Langmuir–Hinshelwood step SiN(CH3)2(a) + H(a) → HN(CH3)2(a) + Si(a) on the Si-terminated (011) face of PtSi (cell edges ordered b < a < c); rev-vdW-DF2 (remark: the saddle is only one stage's, and another may be higher; DFT didn't follow the whole path); TS N···Si distance (bond cleavage): 3.11 Å; forming N-H bond distance at the TS: 1.02 Å; TS imaginary mode frequency with a frozen slab (absolute value): 138 1/cm; Bader charge on the adsorbate in the transition state (net): 0.64 e; ZPE difference between transition state and initial state: 0.08 eV
SiN_ads → N_ads + Si_ads on the (211) surface of iridium; rev-vdW-DF2; TS N···Si distance (bond cleavage): 2.94 Å; TS imaginary mode frequency with a frozen slab (absolute value): 193 1/cm; Bader charge on the adsorbate in the transition state (net): 0.18 e; ZPE difference between transition state and initial state: -0.03 eV
SiHN(CH3)2* → N(CH3)2* + SiH* on Si-terminated tetragonal MoSi2(112); rev-vdW-DF2; TS N···Si distance (bond cleavage): 2.47 Å; TS imaginary mode frequency with a frozen slab (absolute value): 34 1/cm; Bader charge on the adsorbate in the transition state (net): -0.63 e; ZPE difference between transition state and initial state: -0.03 eV
reaction SiN(C(CH3)(NCH(CH3)2))(CH(CH3)2)* → iPr-amd* + Si* on Ni-terminated δ-Ni2Si(100) (axes b < a < c), iPr-amd: N,N'-diisopropylacetamidinate; rev-vdW-DF2; TS N···Si distance (bond cleavage): 2.74 Å; TS imaginary mode frequency with a frozen slab (absolute value): 43 1/cm; Bader charge on the adsorbate in the transition state (net): -0.06 e; ZPE difference between transition state and initial state: -0.05 eV